crystal  system  functional  remark  a_iso(⁷³Ge) [MHz]  anisotropic ⁷³Ge hyperfine coupling constant b (A∥ = a + 2b) [MHz]
diamond-cubic Ge  substitutional Au atom, at the measured lattice, charge -2, spin 1/2, about Cs symmetry, nucleus: Ge with 4 Ge at 2.45 to 2.46 Å, 7.94 Å from the atom with the most spin, mean of 2 alike  DD-PBE0 on HSE06 geometries  sensitive to the k-mesh; the isotropic part lacks core polarization  -8.17  -1.33